Computed values

1. Pt3PdGe2Si2 (space group No. 6): GGA-PBEsol crystallographic density Dx 12.01 g/cc, mean distance to the closest neighbouring atom 2.462 Å, cell parameter a 5.679 Å, unit-cell edge length b 3.602 Å, unit cell dimension c 6.038 Å, β (conventional cell) 90.09 deg